DFT results

SiO2 (amorphous), one Cl2 molecule, in the ring of 7 Si and 7 O forming one cell's limiting constriction, whose centre lies 2.2 Å from the nearest atom of the undistorted network, shortest contact 2.79 Å for Cl···O / PBE0-D3(BJ) on r²SCAN+rVV10 geometries (remark: not checked against measurements; a learned potential made the glass) / gas permeation barrier, taken as the maximum insertion energy along the easiest path through the glass with respect to the free gas 1.56 eV / diffusion energy barrier ΔE_diff (top of the easiest pathway through the glass, with the lowest-energy site as zero) 1.81 eV